Calculations on a t-ZrO2 (101) slab in vacuum (P42/nmc, 5 cation layers) (indices for (a, b, c) = (3.6, 3.6, 5.2) Å, 3 HCl(ads) per 45 Å² on each side) with r2SCAN on r2SCAN+rVV10 geometries (remark: not checked against measurements; sensitive to the arrangement of H) yield an absolute electrostatic potential energy difference between the vacuum regions on either side of the slab of 0.00 eV.
Calculations on a slab model of the monoclinic HfO2 (001) surface (P21/c, free-standing, 6 cation layers) (each face with 1 O exchanged for NH per 26 Å²) with r2SCAN on r2SCAN+rVV10 geometries (remark: not checked against measurements; sensitive to the arrangement of H) yield an absolute electrostatic potential energy difference between the vacuum regions on either side of the slab of 0.00 eV.